Relaxed structures from a DFT study of the asymmetric 43.2° grain boundary (5 -8 4)/(-10 -2 1) (Σ35) in L12 Al3Li

They can include metastable forms and reference structures, such as a clean host or a free molecule. Learned potentials proposed many of the starting structures, and made any amorphous part.

A form of the boundary (240 Al and 80 Li atoms), relaxed in r2SCAN:
320
Lattice="8.9464 0 -0.0053 0 18.3346 0.0034 -3.8315 -1.4555 32.0827" pbc="T T T"
Al 0 0 0
Li 4.473 9.167 0
Al 1.776 2.177 0.201
Al 6.259 11.332 0.197
Al 3.568 4.368 0.384
Li 8.058 13.526 0.387
Al 5.353 6.562 0.588
Al 0.902 15.719 0.567
Al 7.152 8.738 0.782
Li 2.688 17.902 0.757
Al 4.477 1.747 0.958
Al 0.01 10.908 0.961
Li 6.254 3.94 1.165
Al 1.8 13.097 1.16
Al 8.035 6.114 1.357
Al 3.588 15.279 1.359
Li 0.893 8.303 1.572
Al 5.384 17.471 1.589
Al 2.697 10.471 1.74
Al 7.156 1.305 1.768
Li 4.472 12.64 1.946
Al -0.032 3.488 1.956
Al 1.784 5.679 2.137
Al 6.286 14.841 2.135
Al 3.586 7.869 2.369
Li 8.073 17.027 2.359
Al 0.895 0.884 2.57
Al 5.376 10.036 2.595
Li 2.66 3.065 2.702
Al 7.16 12.193 2.723
Al 4.471 5.248 2.922
Al 0.009 14.395 2.897
Li 6.233 7.435 3.121
Al 1.802 16.614 3.095
Al 3.591 0.461 3.282
Al 8.065 9.604 3.328
Al 5.377 2.639 3.476
Li 0.934 11.785 3.47
Al 7.128 4.829 3.743
Al 2.723 13.957 3.704
Al -0.012 6.965 3.892
Li 4.513 16.137 3.875
Al 6.268 -0.005 4.145
Al 1.796 9.156 4.102
Li 8.002 2.177 4.319
Al 3.564 11.292 4.316
Al 5.388 13.499 4.427
Al 0.8 4.337 4.484
Li 2.689 6.528 4.651
Al 7.213 15.719 4.702
Al -0.01 17.926 4.978
Al 1.761 1.783 5.118
Al 4.418 8.742 5.08
Al 3.479 3.927 5.19
Al 8.07 13.069 5.206
Li 6.255 10.897 5.338
Li 0.953 15.313 5.279
Al 5.334 6.176 5.448
Al 7.226 8.291 5.571
Al 2.726 17.538 5.563
Al 4.459 1.397 5.79
Al 0.08 10.507 5.798
Al 6.192 3.525 6.033
Al 1.731 12.677 6.069
Al 3.602 14.904 6.201
Al 0.994 7.804 6.327
Al 5.41 17.03 6.428
Al 4.273 12.353 6.657
Al -0.155 3.034 6.88
Al 1.643 5.199 6.895
Li 7.707 5.899 6.914
Li 6.242 14.339 6.877
Al 8.013 16.738 7.406
Al 0.894 0.556 7.518
Li 6.786 1.011 7.543
Li 4.339 4.815 7.499
Al 3.43 7.373 7.463
Al -0.018 14.226 7.463
Li 2.468 10.146 7.666
Al 1.818 16.302 7.692
Al 5.942 8.372 7.856
Al 3.804 0.1 8.062
Li 2.656 2.725 8.069
Al -0.372 9.217 8.081
Li 7.869 11.89 8.384
Al 5.214 10.977 8.597
Al 6.367 3.68 8.775
Al 1.698 12.754 8.893
Li 4.366 13.78 9.023
Al 0.007 4.595 9.091
Al 2.583 5.47 9.374
Al 7.104 14.533 9.41
Al 5.288 6.266 9.466
Li 6.039 17.139 9.483
Al -1.053 7.103 9.633
Al 1.636 8.019 9.648
Li 0.758 15.297 9.787
Al 3.366 16.293 9.779
Al -0.161 17.874 9.912
Al 4.241 8.87 9.975
Li 2.384 0.663 10.21
Al 5.211 1.481 10.183
Al 6.997 9.754 10.231
Li -0.895 2.232 10.349
Al 0.757 10.605 10.296
Al 3.437 11.471 10.58
Al 6.125 12.352 10.783
Al 1.656 3.294 10.851
Li 4.364 4.065 10.88
Al -0.148 13.15 11.015
Al 7.055 4.95 11.174
Al 2.576 14.06 11.218
Li 0.768 5.914 11.408
Al 5.221 15.029 11.357
Al 3.456 6.747 11.587
Al -1.066 15.875 11.618
Li 6.129 7.586 11.778
Al 1.634 16.768 11.813
Al -0.13 8.464 11.926
Al 4.334 17.656 11.903
Al 6.99 0.157 11.992
Li 2.519 9.316 12.135
Al 0.719 1.034 12.302
Al 3.473 1.91 12.446
Al 5.212 10.189 12.354
Al 6.145 2.748 12.623
Li -1.032 11.051 12.566
Al 1.656 11.904 12.745
Al -0.135 3.647 12.901
Li 4.344 12.812 12.94
Al 2.553 4.525 13.106
Al 7.016 13.678 13.146
Al 5.229 5.38 13.283
Li 0.752 14.551 13.328
Al -1.034 6.263 13.507
Al 3.444 15.447 13.526
Al 1.649 7.148 13.71
Li 6.111 16.322 13.7
Al 4.339 8.012 13.914
Al -0.153 17.191 13.901
Li 2.556 -0.266 14.078
Al 7.023 8.886 14.094
Al 5.245 0.592 14.245
Al 0.755 9.753 14.299
Li -1.038 1.449 14.442
Al 3.444 10.628 14.504
Al 1.653 2.33 14.642
Al 6.123 11.497 14.706
Li 4.34 3.186 14.817
Al -0.136 12.379 14.898
Al 7.015 4.062 15.029
Al 2.544 13.253 15.081
Li 0.758 4.942 15.247
Al 5.23 14.126 15.284
Al 3.451 5.823 15.443
Al -1.034 14.997 15.478
Li 6.13 6.691 15.638
Al 1.65 15.865 15.669
Al -0.14 7.572 15.838
Al 4.334 16.738 15.854
Al 7.021 -0.725 16.035
Li 2.548 8.443 16.04
Al 0.762 0.147 16.226
Al 5.236 9.313 16.242
Al 3.446 1.02 16.411
Li -1.034 10.194 16.443
Al 6.13 1.888 16.602
Al 1.645 11.062 16.637
Al -0.134 2.759 16.797
Li 4.337 11.943 16.834
Al 2.552 3.632 17
Al -1.919 12.823 17.052
Al 5.232 4.506 17.183
Li 0.756 13.699 17.264
Al -1.027 5.388 17.375
Al 3.443 14.555 17.439
Al 1.652 6.257 17.577
Li 6.133 15.436 17.639
Al 4.341 7.132 17.782
Al -0.149 16.293 17.836
Al -1.927 8 17.987
Li 2.54 17.151 18.002
Al 5.249 -0.306 18.179
Al 0.757 8.873 18.166
Li -1.015 0.563 18.38
Al 3.446 9.737 18.371
Al 1.651 1.438 18.554
Al 6.13 10.622 18.574
Li 4.344 2.334 18.752
Al -0.133 11.505 18.798
Al -1.921 3.207 18.934
Al 2.542 12.36 18.974
Li 0.752 4.073 19.14
Al 5.231 13.238 19.18
Al 3.44 4.981 19.336
Li 6.128 5.834 19.515
Al -1.049 14.138 19.458
Al 1.623 14.975 19.634
Al -0.116 6.696 19.726
Al 4.377 15.851 19.778
Li 2.577 7.569 19.946
Al -1.895 16.728 20.089
Al 0.762 -0.771 20.178
Al 5.226 8.421 20.155
Al 3.462 0.117 20.268
Li -1.033 9.299 20.303
Al 6.162 1.01 20.462
Al 1.639 10.138 20.494
Al -0.125 1.856 20.724
Li 4.327 10.971 20.672
Al 2.52 2.825 20.863
Al -1.959 11.935 20.907
Al 5.243 3.735 21.065
Li 0.732 12.82 21.2
Al 3.44 13.591 21.23
Al -1.029 4.534 21.298
Al 1.659 5.414 21.5
Li 5.991 14.653 21.732
Al 4.339 6.28 21.784
Al -1.901 7.132 21.849
Al -0.115 15.404 21.898
Li 2.711 16.222 21.871
Al 0.854 8.015 22.105
Al 5.257 -0.989 22.168
Al 1.73 0.593 22.301
Li 4.338 1.588 22.294
Al 3.46 8.866 22.433
Al 6.149 9.782 22.448
Li -0.943 -0.254 22.598
Al -0.192 10.619 22.615
Al -2.008 2.352 22.67
Al 2.513 11.415 22.706
Al 5.089 12.29 22.99
Li 0.73 3.105 23.058
Al 3.398 4.131 23.188
Al -1.272 13.205 23.306
Al -0.118 5.908 23.483
Li -2.773 4.995 23.697
Al 5.468 7.668 23.999
Li 2.44 14.16 24.012
Al 1.292 16.785 24.019
Al -0.846 8.513 24.224
Al 3.278 0.583 24.389
Li 2.627 6.739 24.415
Li -1.69 15.875 24.537
Al 5.114 2.659 24.617
Al 1.666 9.512 24.618
Li 0.757 12.07 24.581
Al 4.202 16.329 24.563
Al -2.917 0.147 24.675
Li -1.146 2.546 25.204
Li -2.612 10.986 25.166
Al 3.453 11.686 25.186
Al 5.251 13.851 25.2
Al 0.823 4.533 25.424
Al -0.315 -0.145 25.653
Al 4.102 9.081 25.753
Al 1.494 1.981 25.879
Al 3.365 4.208 26.012
Al -1.096 13.36 26.047
Al 5.016 6.378 26.283
Al 0.637 15.489 26.291
Al 2.37 -0.653 26.517
Al -2.13 8.594 26.51
Al -0.238 10.709 26.633
Li -1.16 5.988 26.743
Li 4.142 1.572 26.801
Al -2.974 3.816 26.874
Al 1.617 12.958 26.891
Al 0.678 8.143 27.001
Al 3.335 15.102 26.963
Al 5.106 -1.041 27.103
Al -2.117 1.166 27.379
Li 2.407 10.357 27.43
Al 4.296 12.549 27.596
Al -0.292 3.386 27.654
Al 1.532 5.593 27.765
Li -2.907 14.709 27.761
Al -1.172 16.891 27.935
Al 3.299 7.729 27.978
Li 0.583 0.748 28.205
Al 5.108 9.92 28.189
Al -2.032 12.056 28.337
Al 2.373 2.928 28.377
Li 4.162 5.1 28.61
Al -0.281 14.246 28.604
Al -2.969 7.281 28.753
Al 1.504 16.424 28.799
Al 3.294 0.271 28.986
Li -1.137 9.45 28.96
Al 5.087 2.49 29.184
Al 0.625 11.637 29.159
Al -2.064 4.692 29.357
Li 2.435 13.82 29.379
Al -0.28 6.849 29.486
Al 4.201 16.002 29.511
Li -2.977 -0.142 29.721
Al 1.509 9.017 29.711
Al -1.19 2.044 29.945
Al 3.312 11.206 29.943
Li 0.624 4.245 30.135
Al 5.128 13.397 30.125
Al 2.399 6.414 30.34
Al -2.06 15.58 30.313
Al -0.288 -0.586 30.492
Li 4.202 8.582 30.509
Al 1.508 1.607 30.722
Al -2.939 10.771 30.724
Al 3.295 3.788 30.921
Li -1.158 12.945 30.916
Al 5.086 5.977 31.119
Al 0.619 15.138 31.123
Li 2.408 -1.017 31.324
Al -2.057 8.147 31.298
Al 4.194 1.166 31.514
Al -0.257 10.323 31.493
Li -2.963 3.359 31.694
Al 1.528 12.517 31.696
Al -1.163 5.553 31.884
Al 3.32 14.708 31.879

A form of the boundary (240 Al and 80 Li atoms), relaxed in r2SCAN:
320
Lattice="8.9464 0 -0.0059 0 18.3346 0.0073 -3.7254 -1.5644 32.1588" pbc="T T T"
Al 0 0 0
Li 4.473 9.167 0
Al 1.781 2.182 0.199
Al 6.255 11.328 0.195
Al 3.574 4.374 0.396
Li 8.052 13.523 0.384
Al 5.359 6.562 0.592
Al 0.901 15.718 0.562
Al 7.157 8.739 0.784
Li 2.69 17.906 0.765
Al 4.478 1.751 0.956
Al 0.007 10.903 0.961
Li 6.256 3.938 1.182
Al 1.796 13.094 1.157
Al 3.584 15.277 1.345
Al 8.041 6.118 1.358
Li 0.896 8.303 1.58
Al 5.381 17.469 1.576
Al 2.693 10.47 1.742
Al 7.158 1.311 1.757
Li 4.467 12.645 1.946
Al -0.022 3.491 1.962
Al 1.789 5.681 2.143
Al 6.277 14.84 2.125
Li 8.065 17.03 2.345
Al 3.589 7.872 2.38
Al 0.893 0.886 2.556
Al 5.375 10.034 2.598
Li 2.673 3.062 2.713
Al 7.15 12.193 2.72
Al 4.475 5.242 2.935
Al 0.003 14.396 2.885
Li 6.24 7.438 3.126
Al 1.797 16.611 3.083
Al 3.589 0.463 3.281
Al 8.065 9.606 3.336
Al 5.385 2.624 3.5
Li 0.926 11.783 3.467
Al 7.143 4.843 3.734
Al 2.714 13.962 3.711
Al -0.005 6.969 3.901
Li 4.495 16.143 3.863
Al 6.265 -0.005 4.115
Al 1.797 9.161 4.123
Li 7.999 2.179 4.324
Al 3.574 11.299 4.307
Al 5.373 13.504 4.433
Al 0.805 4.342 4.493
Li 2.7 6.52 4.659
Al 7.197 15.715 4.669
Al -0.016 17.936 4.936
Al 1.757 1.788 5.102
Al 4.428 8.739 5.093
Al 3.497 3.912 5.199
Al 8.045 13.065 5.185
Li 0.936 15.342 5.274
Li 6.244 10.897 5.361
Al 5.349 6.179 5.455
Al 7.236 8.294 5.586
Al 2.719 17.568 5.571
Li 4.467 1.376 5.792
Al 0.074 10.513 5.819
Al 6.221 3.575 6.004
Al 1.709 12.688 5.993
Al 3.597 14.926 6.232
Al 1.009 7.79 6.344
Al 5.414 17.03 6.38
Al 4.251 12.361 6.672
Al -0.163 3.025 6.896
Al 1.671 5.19 6.905
Li 7.728 5.897 6.927
Li 6.251 14.37 6.894
Al 8.003 16.743 7.307
Al 0.917 0.547 7.499
Li 4.366 4.763 7.505
Al 3.473 7.347 7.479
Al -0.004 14.237 7.454
Li 6.812 0.966 7.583
Li 2.514 10.091 7.592
Al 1.78 16.294 7.697
Al 5.983 8.392 7.887
Al 3.81 0 8.107
Li 2.634 2.707 8.117
Al -0.306 9.217 8.122
Li 7.911 11.866 8.406
Al 5.209 10.994 8.632
Al 6.414 3.627 8.753
Li 1.876 12.76 8.792
Al 0.044 4.582 9.099
Li 4.47 13.739 9.089
Al 2.637 5.438 9.385
Al 5.343 6.235 9.458
Al 7.18 14.464 9.453
Li 6.082 17.066 9.483
Al -1.004 7.079 9.648
Al 1.69 7.982 9.667
Al 3.399 16.261 9.794
Al 0.845 15.205 9.853
Al -0.131 17.795 9.863
Al 4.288 8.839 9.999
Al 2.345 0.669 10.176
Al 5.244 1.414 10.185
Al 7.034 9.727 10.26
Li -0.847 2.196 10.36
Al 0.824 10.557 10.355
Al 3.463 11.426 10.652
Al 1.714 3.238 10.826
Al 6.174 12.309 10.84
Li 4.43 4.025 10.892
Al -0.083 13.039 11.082
Al 7.103 4.903 11.178
Al 2.658 13.977 11.313
Li 0.818 5.869 11.422
Al 5.281 14.995 11.403
Al 3.514 6.698 11.604
Al -1.027 15.837 11.679
Li 6.182 7.543 11.793
Al -0.074 8.422 11.941
Al 1.714 16.766 11.88
Al 4.399 17.611 11.934
Al 7.062 0.107 12.007
Li 2.569 9.256 12.18
Al 0.755 0.985 12.368
Al 5.251 10.139 12.387
Al 3.53 1.844 12.464
Al 6.203 2.697 12.636
Li -0.993 10.976 12.623
Al 1.705 11.839 12.826
Al -0.075 3.594 12.911
Li 4.413 12.744 13.012
Al 2.611 4.455 13.11
Al 7.075 13.619 13.187
Al 5.282 5.326 13.298
Li 0.802 14.493 13.377
Al -0.98 6.208 13.524
Al 3.495 15.397 13.56
Al 1.7 7.096 13.732
Li 6.16 16.267 13.75
Al 4.393 7.96 13.939
Al -0.105 17.145 13.951
Li 2.623 -0.317 14.143
Al 7.081 8.827 14.131
Al 5.305 0.543 14.277
Al 0.812 9.696 14.354
Li -0.991 1.406 14.488
Al 3.495 10.567 14.564
Al 1.71 2.286 14.673
Li 4.399 3.139 14.847
Al 6.173 11.436 14.759
Al -0.09 12.321 14.954
Al 7.071 4.012 15.057
Al 2.594 13.198 15.134
Li 0.817 4.891 15.256
Al 5.276 14.069 15.329
Al 3.505 5.774 15.467
Al -0.986 14.94 15.521
Li 6.183 6.641 15.662
Al 1.701 15.808 15.706
Al -0.089 7.518 15.873
Al 4.388 16.685 15.897
Al 7.073 -0.776 16.073
Li 2.6 8.391 16.078
Al 0.811 0.098 16.26
Al 5.288 9.265 16.284
Al 3.499 0.975 16.451
Li -0.983 10.142 16.494
Al 6.185 1.843 16.636
Al 1.695 11.009 16.69
Al -0.077 2.714 16.828
Li 4.382 11.892 16.901
Al 2.606 3.585 17.023
Al -1.871 12.771 17.1
Al 5.29 4.462 17.203
Li 0.801 13.644 17.31
Al -0.974 5.347 17.398
Al 3.49 14.497 17.484
Al 1.705 6.216 17.593
Li 6.191 15.377 17.669
Al 4.388 7.087 17.803
Al -0.105 16.24 17.88
Al -1.881 7.956 18.026
Li 2.576 17.1 18.014
Al 5.305 -0.362 18.206
Al 0.807 8.823 18.218
Li -0.96 0.516 18.406
Al 3.5 9.687 18.425
Al 1.705 1.386 18.597
Al 6.18 10.575 18.633
Li 4.397 2.289 18.78
Al -0.082 11.457 18.859
Al -1.875 3.164 18.97
Al 2.588 12.328 19.047
Li 0.787 4.039 19.145
Al 5.274 13.189 19.246
Al 3.494 4.944 19.331
Li 6.193 5.807 19.534
Al -1.003 14.086 19.521
Al 1.67 14.939 19.693
Al -0.051 6.644 19.77
Al 4.445 15.798 19.789
Li 2.63 7.527 19.977
Al 0.801 -0.828 20.223
Al 5.274 8.361 20.216
Al -1.862 16.676 20.15
Al 3.486 0.017 20.277
Li -0.982 9.24 20.364
Al 6.227 0.946 20.478
Al 1.686 10.085 20.553
Li 4.382 10.914 20.735
Al -0.081 1.788 20.754
Al 2.542 2.806 20.844
Al -1.904 11.88 20.979
Al 5.283 3.744 21.074
Al -0.974 4.474 21.317
Li 0.77 12.758 21.265
Al 3.486 13.545 21.331
Al 1.737 5.357 21.505
Al 4.376 6.226 21.802
Li 6.047 14.587 21.797
Al -1.834 7.056 21.897
Al -0.044 15.369 21.972
Al 2.855 16.114 21.981
Al 0.912 7.944 22.158
Al 5.331 -1.012 22.294
Al 4.355 1.578 22.304
Al 1.8 0.522 22.363
Al 3.51 8.801 22.49
Al 6.204 9.704 22.509
Li -0.883 -0.283 22.674
Al -1.98 2.319 22.704
Al -0.143 10.548 22.699
Al 2.563 11.345 22.772
Li 0.73 3.044 23.068
Al 5.156 12.201 23.057
Li 3.324 4.023 23.365
Al -1.214 13.156 23.404
Al -0.009 5.789 23.525
Li -2.711 4.917 23.751
Al 5.505 7.566 24.035
Li 2.565 14.076 24.04
Al 1.39 16.783 24.05
Al -0.784 8.391 24.269
Al 3.42 0.489 24.46
Li 2.686 6.692 24.565
Li -1.612 15.817 24.574
Al 5.204 2.546 24.703
Al 1.727 9.436 24.678
Li 0.834 12.02 24.652
Al 4.283 16.236 24.658
Al -2.803 0.04 24.85
Li -2.528 10.886 25.23
Li -1.051 2.413 25.262
Al 3.528 11.593 25.252
Al 5.362 13.758 25.261
Al 0.949 4.422 25.485
Al -0.214 -0.247 25.776
Al 4.19 8.993 25.813
Al 1.603 1.857 25.925
Al 3.491 4.095 26.164
Al -1.021 13.208 26.152
Al 5.126 6.27 26.338
Li 0.733 15.407 26.365
Al 2.481 -0.786 26.586
Al -2.036 8.489 26.571
Al -0.149 10.604 26.702
Li -1.044 5.886 26.796
Li 4.264 1.441 26.883
Al -2.846 3.718 26.972
Al 1.703 12.871 26.958
Al 0.772 8.044 27.064
Al 3.443 14.995 27.055
Al 5.216 -1.153 27.221
Al -1.997 1.068 27.488
Li 2.5 10.263 27.498
Al -0.173 3.279 27.724
Al 4.394 12.441 27.663
Al 1.626 5.484 27.85
Li -2.799 14.604 27.833
Al 3.403 7.622 28.034
Al -1.065 16.787 28.042
Li 0.705 0.64 28.294
Al 5.205 9.814 28.256
Al 2.486 2.821 28.446
Al -1.943 11.94 28.423
Li 4.274 5 28.69
Al -0.185 14.159 28.657
Al -2.865 7.177 28.821
Al 1.611 16.319 28.876
Li -1.04 9.345 29.031
Al 3.403 0.172 29.074
Al 0.725 11.541 29.222
Al 5.197 2.387 29.272
Al -1.95 4.59 29.437
Li 2.527 13.721 29.444
Al -0.175 6.748 29.559
Al 4.307 15.897 29.601
Li -2.865 -0.247 29.812
Al 1.611 8.911 29.777
Al -1.077 1.942 30.032
Al 3.411 11.102 30.014
Li 0.733 4.138 30.211
Al 5.222 13.292 30.195
Al 2.507 6.313 30.415
Al -1.958 15.472 30.399
Al -0.181 -0.686 30.581
Li 4.304 8.48 30.577
Al 1.616 1.506 30.812
Al -2.842 10.664 30.799
Al 3.404 3.689 31
Li -1.056 12.845 30.975
Al 5.193 5.88 31.196
Al 0.722 15.032 31.2
Li 2.51 -1.123 31.391
Al -1.957 8.044 31.373
Al 4.299 1.065 31.595
Al -0.159 10.221 31.565
Li -2.853 3.26 31.773
Al 1.626 12.409 31.761
Al -1.055 5.455 31.962
Al 3.418 14.601 31.958

A form of the boundary (240 Al and 80 Li atoms), relaxed in r2SCAN:
320
Lattice="8.9464 0 -0.0029 0 18.3346 0.0095 -3.6991 -1.4812 32.2484" pbc="T T T"
Al 0 0 0
Al 1.785 2.189 0.188
Al 6.255 11.328 0.2
Al 3.575 4.381 0.387
Li 8.053 13.519 0.391
Al 5.36 6.565 0.589
Al 0.898 15.711 0.567
Al 7.157 8.74 0.785
Li 2.688 17.907 0.775
Al 4.48 1.752 0.947
Al 0.007 10.903 0.966
Li 6.252 3.941 1.181
Al 1.797 13.091 1.163
Al 3.584 15.269 1.35
Al 8.044 6.122 1.356
Li 0.894 8.303 1.585
Al 5.376 17.469 1.571
Al 7.151 1.314 1.748
Al 2.693 10.469 1.746
Al -0.018 3.494 1.956
Li 4.464 12.642 1.96
Al 1.787 5.684 2.144
Al 6.272 14.832 2.125
Li 8.05 17.027 2.33
Al 3.589 7.875 2.383
Al 0.898 0.889 2.531
Al 5.375 10.038 2.605
Li 2.675 3.069 2.689
Al 7.15 12.194 2.735
Al 4.477 5.243 2.94
Al 0 14.395 2.895
Li 6.246 7.448 3.122
Al 1.794 16.61 3.081
Al 3.582 0.467 3.278
Al 8.065 9.609 3.347
Al 5.382 2.625 3.498
Li 0.928 11.787 3.479
Al 7.141 4.84 3.722
Al 2.713 13.964 3.727
Al -0.011 6.975 3.918
Li 4.494 16.141 3.863
Al 6.255 0 4.115
Al 1.797 9.167 4.127
Li 8.008 2.175 4.308
Al 3.574 11.301 4.326
Al 5.375 13.502 4.449
Al 0.796 4.349 4.511
Li 2.69 6.526 4.656
Al 7.18 15.717 4.66
Al -0.018 17.925 4.842
Al 1.754 1.788 5.049
Al 4.428 8.741 5.103
Al 3.484 3.902 5.19
Al 8.047 13.07 5.202
Li 0.929 15.35 5.289
Al 5.361 6.188 5.44
Li 6.242 10.902 5.389
Al 7.231 8.309 5.606
Al 2.721 17.549 5.568
Li 4.454 1.374 5.801
Al 0.079 10.521 5.835
Al 6.241 3.562 5.991
Al 1.708 12.698 6.014
Al 3.603 14.932 6.248
Al 1.02 7.816 6.361
Al 5.405 17.043 6.387
Al 4.251 12.375 6.693
Al -0.156 3.052 6.904
Al 1.67 5.215 6.927
Li 7.739 5.922 6.932
Li 6.261 14.382 6.917
Al 8.022 16.761 7.202
Al 0.923 0.533 7.343
Li 6.813 0.979 7.521
Al 4.373 4.774 7.531
Al 3.503 7.389 7.511
Al 0.003 14.266 7.481
Li 2.523 10.129 7.629
Al 1.789 16.296 7.724
Al 6.018 8.467 7.933
Al 3.781 0.021 8.125
Li 2.547 2.711 8.197
Al -0.262 9.257 8.161
Li 7.929 11.899 8.441
Al 5.221 11.041 8.67
Al 6.418 3.617 8.774
Li 1.902 12.802 8.82
Al 0.041 4.598 9.123
Li 4.492 13.788 9.113
Al 2.622 5.456 9.434
Al 5.362 6.303 9.508
Al 7.209 14.507 9.489
Li 6.088 17.079 9.497
Al -0.97 7.109 9.671
Al 1.72 8.022 9.712
Al 3.398 16.308 9.839
Li -0.055 17.859 9.841
Al 0.87 15.224 9.908
Al 4.303 8.882 10.037
Al 5.307 1.42 10.219
Al 2.509 0.716 10.322
Al 7.057 9.762 10.296
Al 0.847 10.595 10.394
Li -0.878 2.278 10.484
Al 3.485 11.466 10.699
Al 1.702 3.261 10.894
Li 4.432 4.038 10.92
Al 6.196 12.347 10.875
Al -0.065 13.065 11.127
Al 7.103 4.941 11.209
Al 2.696 14.006 11.355
Al 5.306 15.03 11.44
Li 0.816 5.908 11.469
Al 3.529 6.733 11.639
Al -0.998 15.899 11.714
Li 6.205 7.59 11.84
Al 1.716 16.807 11.923
Al -0.058 8.466 11.982
Al 4.422 17.635 11.997
Al 7.076 0.144 12.084
Li 2.588 9.292 12.22
Al 0.77 1.015 12.403
Al 5.271 10.184 12.43
Al 3.556 1.905 12.561
Al 6.206 2.741 12.694
Li -0.977 11.019 12.663
Al 1.732 11.875 12.872
Al -0.062 3.639 12.967
Li 4.447 12.792 13.05
Al 2.622 4.512 13.161
Al 7.106 13.676 13.213
Al 5.295 5.371 13.343
Li 0.825 14.53 13.418
Al -0.971 6.249 13.571
Al 3.512 15.438 13.596
Al 1.714 7.14 13.778
Li 6.186 16.302 13.793
Al 4.409 8.008 13.981
Al -0.08 17.182 14.013
Li 2.636 -0.272 14.189
Al 7.101 8.868 14.174
Al 5.332 0.583 14.311
Al 0.828 9.741 14.397
Li -0.974 1.449 14.533
Al 3.518 10.611 14.606
Al 1.717 2.331 14.722
Al 6.196 11.476 14.8
Li 4.412 3.184 14.901
Al -0.07 12.365 14.992
Al 7.078 4.06 15.111
Al 2.62 13.237 15.173
Li 0.828 4.935 15.307
Al 5.304 14.112 15.371
Al 3.52 5.817 15.509
Al -0.963 14.982 15.569
Li 6.197 6.688 15.71
Al 1.725 15.849 15.75
Al -0.072 7.559 15.918
Al 4.409 16.73 15.924
Al 7.092 -0.732 16.121
Li 2.618 8.435 16.124
Al 0.828 0.14 16.324
Al 5.308 9.311 16.33
Al 3.512 1.021 16.498
Li -0.96 10.183 16.537
Al 6.2 1.888 16.679
Al 1.717 11.053 16.739
Al -0.067 2.758 16.877
Li 4.408 11.936 16.941
Al 2.617 3.633 17.075
Al -1.841 12.81 17.137
Al 5.307 4.505 17.256
Li 0.825 13.686 17.347
Al -0.96 5.394 17.448
Al 3.52 14.539 17.526
Al 1.719 6.259 17.642
Li 6.211 15.421 17.715
Al 4.408 7.13 17.851
Al -0.095 16.288 17.937
Al -1.864 8.003 18.074
Li 2.601 17.142 18.059
Al 5.317 -0.312 18.235
Al 0.828 8.863 18.267
Li -0.949 0.568 18.455
Al 3.523 9.73 18.47
Al 1.725 1.433 18.652
Al 6.208 10.621 18.677
Li 4.412 2.34 18.83
Al -0.058 11.499 18.905
Al -1.869 3.194 19.035
Al 2.615 12.358 19.087
Li 0.789 4.078 19.198
Al 5.299 13.232 19.281
Al 3.505 4.995 19.376
Li 6.213 5.851 19.585
Al -0.969 14.129 19.554
Al 1.681 14.965 19.687
Al -0.034 6.687 19.818
Al 4.466 15.855 19.845
Li 2.649 7.578 20.028
Al -1.839 16.726 20.164
Al 0.814 -0.765 20.251
Al 3.52 0.063 20.325
Al 5.294 8.404 20.266
Li -0.968 9.28 20.408
Al 6.234 0.971 20.533
Al 1.708 10.137 20.609
Al -0.069 1.84 20.808
Li 4.421 10.962 20.779
Al 2.541 2.864 20.893
Al -1.866 11.929 21.039
Al 5.302 3.805 21.121
Li 0.805 12.832 21.328
Al -0.959 4.523 21.373
Al 3.535 13.609 21.354
Al 1.752 5.404 21.549
Li 6.115 14.592 21.764
Al 4.39 6.275 21.854
Al 2.728 16.154 21.926
Al -1.82 7.108 21.952
Al -0.071 15.45 22.029
Al 0.933 7.988 22.211
Al 4.366 1.646 22.34
Li 5.292 -0.989 22.407
Al 1.839 0.562 22.409
Al 3.517 8.848 22.536
Al 6.207 9.761 22.577
Al -0.125 10.567 22.74
Li -0.851 -0.209 22.751
Al -1.972 2.363 22.759
Al 2.615 11.414 22.813
Li 0.745 3.082 23.135
Al 5.196 12.272 23.125
Li 3.335 4.068 23.428
Al -1.181 13.253 23.474
Al 0.016 5.829 23.578
Li -2.693 4.971 23.807
Al 5.499 7.614 24.087
Li 2.689 14.159 24.051
Al 1.456 16.849 24.123
Al -0.781 8.403 24.314
Al 3.448 0.574 24.524
Li 2.713 6.741 24.619
Al 1.733 9.481 24.737
Al 0.864 12.097 24.716
Li -1.576 15.891 24.727
Al 5.234 2.605 24.767
Al 4.313 16.337 24.905
Al -2.785 0.109 25.046
Li -1.024 2.488 25.331
Li -2.502 10.948 25.316
Al 3.567 11.655 25.321
Al 5.393 13.819 25.344
Al 0.986 4.495 25.555
Al -0.168 -0.173 25.86
Al 4.217 9.054 25.887
Al 1.634 1.938 26
Al 3.529 4.172 26.233
Al -1.005 13.308 26.257
Al 5.158 6.349 26.413
Li 0.783 15.496 26.447
Al -1.994 8.562 26.642
Al 2.515 -0.679 26.68
Al -0.124 10.682 26.808
Li -1.005 5.968 26.859
Li 4.308 1.521 26.959
Al -2.81 3.8 27.046
Al 0.809 8.129 27.145
Al 1.753 12.969 27.058
Al 3.483 15.082 27.199
Al 5.255 -1.055 27.406
Al -1.943 1.153 27.587
Li 2.547 10.345 27.592
Al 4.44 12.521 27.737
Al -0.138 3.368 27.799
Al 1.663 5.569 27.922
Li -2.771 14.695 27.94
Al 3.44 7.703 28.121
Al -1.019 16.87 28.133
Al 5.247 9.896 28.33
Li 0.743 0.729 28.385
Al 2.523 2.907 28.521
Al -1.904 12.03 28.526
Li 4.309 5.083 28.769
Al -0.146 14.245 28.75
Al -2.828 7.261 28.901
Al 1.654 16.404 28.969
Li -1.01 9.422 29.126
Al 3.443 0.26 29.167
Al 0.76 11.627 29.307
Al 5.237 2.475 29.353
Al -1.913 4.677 29.513
Al -0.138 6.833 29.643
Li 2.562 13.801 29.559
Al 4.339 15.981 29.717
Li -2.813 -0.157 29.918
Al 1.648 8.995 29.865
Al -1.035 2.038 30.123
Al 3.45 11.186 30.104
Li 0.772 4.228 30.288
Al 5.255 13.376 30.292
Al 2.544 6.401 30.502
Al -1.914 15.556 30.5
Al -0.14 -0.598 30.677
Li 4.342 8.567 30.663
Al 1.653 1.602 30.898
Al -2.807 10.748 30.892
Al 3.439 3.779 31.085
Li -1.015 12.929 31.067
Al 5.23 5.967 31.282
Al 0.757 15.118 31.301
Li 2.549 -1.037 31.472
Al -1.921 8.131 31.463
Al 4.338 1.159 31.681
Al -0.123 10.305 31.659
Li -2.816 3.351 31.857
Al 1.661 12.489 31.861
Al -1.018 5.542 32.048
Al 3.452 14.681 32.06
Li 0.774 7.686 32.248
